Computed values

| Compound | Theory | Remark | Entropy of activation at 298 K and 1 bar (singlet pathway, from separated reactants) [J/(mol K)] | ZPE contribution to ΔH‡ relative to the separated reactants on the singlet surface [kJ/mol] |
|---|---|---|---|---|
| vapor-phase ligand metathesis of MoOCl4 with Ga(CH3)3 giving MoO(CH3)Cl3 and Ga(CH3)2Cl | ωB97X-D3(BJ) | - | -194.8 | 7.7 |
| the gas-phase ligand exchange WH2F4 + SiH4 → WH3F3 + SiH3F | ωB97X-D3(BJ) | a structure keeps a stray imaginary mode | -142.4 | 6.6 |